- Hf6NiGe2 [P-62m], under uniaxial strain of +1% in the [0001] direction: hybrid DFT (HSE06) DOS within ~0.2 eV of EF 0.603 states/eV per atom
- TiCuAl2 [P4/mmm]: HISS DOS within ~0.2 eV of EF 0.326 states/eV per atom, average band velocity magnitude at EF 6.208 10⁵ m/s, isotropic shear modulus μ (Hill approximation) 80.49 GPa, VRH-averaged elastic modulus E 199.1 GPa, elastic tensor component C11 205.5 GPa, elastic tensor component C12 89.82 GPa
- Ta3Si4 [I4/mmm]: r2SCAN+rVV10+SOC DOS within ~0.2 eV of EF 0.380 states/eV per atom
- Zr2Mo3N5 [P-6m2]: DFT (r2SCAN) DOS within ~0.2 eV of EF 0.438 states/eV per atom
- β-W-type Nb3In, at p = 6 GPa: r2SCAN+SOC DOS within ~0.2 eV of EF 1.413 states/eV per atom
- TiIrAgGa [F-43m]: WC DOS within ~0.2 eV of EF 0.838 states/eV per atom, average band velocity magnitude at EF 2.870 10⁵ m/s
- delafossite RhPdO2: AM05 DOS within ~0.2 eV of EF 0.188 states/eV per atom, average band velocity magnitude at EF 4.705 10⁵ m/s
- Cd2SSe [I4_1/amd], (001) biaxial strain, ε = +0.75%: DFT (PBEsol) DOS within ~0.2 eV of EF 0.234 states/eV per atom, E(ε) − E(0) 1.027 meV per atom, average in-plane normal stress (+ tensile, − compressive) 1.014 GPa
- SnSiGe2 [Pm]: DFT (r2SCAN) DOS within ~0.2 eV of EF 0.018 states/eV per atom
- Zr2Ti2GeSi [P4mm], (001) biaxial strain, ε = +1%: DFT (PBEsol) DOS within ~0.2 eV of EF 0.880 states/eV per atom, E(ε) − E(0) 2.981 meV per atom, average in-plane normal stress (+ tensile, − compressive) 2.653 GPa
- Fe6ZnSi [P4/mmm]: DFT (PBEsol) DOS within ~0.2 eV of EF 0.835 states/eV per atom, spin polarization around the Fermi energy -23.87 %, isotropic shear modulus μ (Hill approximation) 78.13 GPa, VRH-averaged elastic modulus E 207.9 GPa, elastic tensor component C11 367.2 GPa, elastic tensor component C12 43.43 GPa
- Hf2AgCu [P4/mmm]: DFT (PBEsol) DOS within ~0.2 eV of EF 1.022 states/eV per atom, average band velocity magnitude at EF 4.256 10⁵ m/s, polarization-averaged intraband plasma energy 5.920 eV, basal-plane Drude plasma energy ħω_p 6.437 eV, free-carrier plasma energy in the c direction 4.721 eV, bulk resistivity × MFP, directional mean 7.017 10⁻¹⁶ Ω m²
- Hf2NbN3 [Immm]: HLE17 DOS within ~0.2 eV of EF 0.334 states/eV per atom
- Sr2Ag [Pnnm], at 4 GPa: DFT (PBEsol) DOS within ~0.2 eV of EF 0.740 states/eV per atom
- ZrMoSe3Te [P3m1], +1% biaxial strain in the (0001) plane: OFR2 DOS within ~0.2 eV of EF 0.337 states/eV per atom
- CoCu2Pd2 [P3m1], at 16 GPa: DFT (r2SCAN) DOS within ~0.2 eV of EF 0.656 states/eV per atom, spin polarization around the Fermi energy -66.74 %, largest local magnetic moment (spin contribution) 2.080 μB